Simulation summary

According to hybrid DFT (HSE06), RhFeSrO₆ in No. 149 has a calculated min. direct gap of 1.55 eV.

At the r²SCAN+rVV10 level, Li2PbRuCl8 in P-1 shows a cell volume per atom of 23.6 Å³ per atom.

At the r²SCAN+rVV10 level, Tl₅AsS₄Cl₂ in No. 38 shows a Cl NQCC (absolute value) of 6.65 MHz and a highest Cl NQR frequency of 3.33 MHz.

According to DFT (r2SCAN), Hf3ZrMn8 in R3m has an ωp of 2.09 eV, a √⟨v_F²⟩ of 2.14 ×10⁵ m/s, a ρ0 × λ of 26.0 ×10⁻¹⁶ Ω m², a lowest plasma frequency ωp of 2.09 eV, a highest plasma frequency ωp in any direction of 2.11 eV and a ρλ along the most favorable axis of 25.9 ×10⁻¹⁶ Ω m².

According to r²SCAN shifted to the HSE06 gap, Rb2Y2NpO6 in C2/m has a refractive index in the long-wavelength limit of 1.76, a clamped-ion dielectric permittivity ε(∞) of 3.10, a n(589 nm) of 1.79, a long-wavelength birefringence of 0.105, a Δn at 589 nm of 0.113 and a Vd of 44.

According to DFT (r2SCAN), Al₂Ga₂Ag₃ in No. 12 has an ωp of 5.92 eV, a √⟨v_F²⟩ of 10.8 ×10⁵ m/s, a ρ0 × λ of 15.9 ×10⁻¹⁶ Ω m², a lowest plasma frequency ωp of 5.19 eV, a highest plasma frequency ωp in any direction of 6.80 eV and a ρλ along the most favorable axis of 12.7 ×10⁻¹⁶ Ω m².

According to DFT (r2SCAN), GaFe₈Ge₂ in No. 71 has an electronic density of states at the Fermi level N(EF) of 0.50 per eV per atom.

At the DFT (r2SCAN) level, AgPdZrHf in No. 99 shows an ε1 at 633 nm of -0.72 and an imaginary dielectric function ε2(633 nm) of 17.